Calculated properties

At the DFT (r2SCAN) level, Cu$_2$CaSrAs$_2$ (space group P-3m1) shows a ΔH$_f$ of -0.95 eV per atom. At the DFT (r2SCAN) level, Pd$_5$MnIn$_4$ (space group P4/mmm) (remark: not the ground state) shows a ΔH$_f$ of -0.56 eV per atom. According to DFT-PBEsol, RhLiRb$_2$F$_6$ (space group Fm-3m) has a ΔH$_f$ of -2.42 eV per atom. According to hybrid DFT (HSE06), Pb$_3$Ti$_5$ (space group P6$_3$/mcm) (remark: doubtful: it includes the strain energy of another functional's geometry) has a ΔH$_f$ of -0.08 eV per atom.